DFT results

formula & symmetry & method & enthalpy of mixing ΔH_mix from the R3m end members Sc2Se2Te and Sc2S2Te [meV atom⁻¹] \\
\hline
Sc2SeSTe & Cm & RPA@r2SCAN & 5.478 \\